r2SCAN+rVV10 predicts that the band of the bend of CH bonded to two C and Hf (mixed with the C-C stretch of CH bonded to two C and Hf; the highest in wavenumber of 7 such; 2 modes per cell) at the reacting site after the step O-H* + Hf(MeCp)2Me(OMe) → O-Hf(MeCp)Me(OMe)* + MeCpH on α-cristobalite SiO₂(101) slab bearing 4.9 single silanols (≡Si-OH) per square nanometer of surface (1.6 nm² surface cell) (remark: not checked against measurements; the product may have lower forms) has an infrared intensity (per cell, field normal to the surface) of 1.0 km/mol.
r2SCAN+rVV10 gives the band of the C-O stretch of CO bonded to Ru (the higher in wavenumber of 2 such; one mode per cell) at the reacting site after the step Ru(dmbd)(CO)3 → Ru(dmbd)(CO)2* + CO (dmbd = 2,3-dimethylbutadiene) on β-Si₃N₄(0001) with NH₂ and NH coverages of 6.0 and 6.0 nm⁻² (1.5 nm² surface cell) (remark: not checked against measurements; the product may have lower forms) an infrared intensity (per cell, field normal to the surface) of 1.9 km/mol.